DFT results

C2BiSbO6 (#160) / r2SCAN+D3(BJ) (remark: doubtful: the cell and its end members may not have kept one structure) / enthalpy of mixing ΔH_mix from the R-3m end members CBiO3 and CSbO3: 0.270 meV atom⁻¹